{"formula": "the gas-phase ion-pair formation e⁻ + Ti(NH2)3(NMe2) → Ti(NH2)3⁺ + NMe2⁻ + e⁻", "xc": "PBE0-D3(BJ)//ωB97X-D3(BJ)", "remark": "not checked against measurements", "thermochemical threshold E_th(0 K) [eV]": 9.04}
{"formula": "dissociative electron attachment to gas-phase WF3Cl yielding F⁻ and WF2Cl", "xc": "r2SCAN-D4//ωB97X-D3(BJ)", "remark": "not checked against measurements; a ground state's spin is unsure", "thermochemical threshold E_th(0 K) [eV]": 2.02}
{"formula": "gas-phase dissociative electron attachment e⁻ + SiCl(OEt) → Si(OEt) + Cl⁻", "xc": "CCSD(T)//ωB97X-D3(BJ)", "remark": "not checked against measurements", "thermochemical threshold E_th(0 K) [eV]": 1.10}
{"formula": "gas-phase dissociative ionization e⁻ + Ge(O)Me2 → Ge(O)Me⁺ + CH3 + 2 e⁻", "xc": "ωB97M-V//ωB97X-D3(BJ)", "remark": "not checked against measurements", "thermochemical threshold E_th(0 K) [eV]": 10.90}
{"formula": "the gas-phase ion-pair formation e⁻ + Me2C=CH2 → CH3C(CH2)2⁺ + H⁻ + e⁻", "case": "parent molecule: isobutene", "xc": "r2SCAN-D4//ωB97X-D3(BJ)", "remark": "not checked against measurements", "thermochemical threshold E_th(0 K) [eV]": 10.87}
{"formula": "dissociative attachment process e + GeHFCl → Cl + GeHF⁻ in the gas phase", "xc": "ωB97M-V//ωB97X-D3(BJ)", "remark": "not checked against measurements", "thermochemical threshold E_th(0 K) [eV]": 1.62}
{"formula": "gas-phase ion-pair formation e⁻ + SnH2Ph → SnHPh⁺ + H⁻ + e⁻", "xc": "ωB97M-V//ωB97X-D3(BJ)", "remark": "not checked against measurements", "thermochemical threshold E_th(0 K) [eV]": 9.01}
{"formula": "gas-phase dissociative electron attachment e⁻ + ReO(OMe) → Re(OMe) + O⁻", "xc": "r2SCAN-D4//ωB97X-D3(BJ)", "remark": "not checked against measurements", "thermochemical threshold E_th(0 K) [eV]": 5.99}
{"formula": "gas-phase dissociative ionization e⁻ + ZnEtBr → ZnEt⁺ + Br + 2 e⁻", "xc": "r2SCAN-D4//ωB97X-D3(BJ)", "remark": "not checked against measurements", "thermochemical threshold E_th(0 K) [eV]": 11.17}
{"formula": "reaction SnH2(NH3)(g) + e⁻ → SnH(NH3)⁺(g) + H(g) + 2e⁻", "xc": "CCSD(T)//ωB97X-D3(BJ)", "remark": "not checked against measurements", "thermochemical threshold E_th(0 K) [eV]": 8.87}
{"formula": "the gas-phase dissociative ionization e⁻ + BCl3(NHMe2) → BCl3⁺ + HNMe2 + 2 e⁻", "xc": "ωB97M-V//ωB97X-D3(BJ)", "remark": "not checked against measurements", "thermochemical threshold E_th(0 K) [eV]": 12.78}
{"formula": "the gas-phase ion-pair formation e⁻ + ZrCp2Me2 → ZrCp2Me⁺ + CH3⁻ + e⁻", "xc": "ωB97M-V//ωB97X-D3(BJ)", "remark": "not checked against measurements", "thermochemical threshold E_th(0 K) [eV]": 8.30}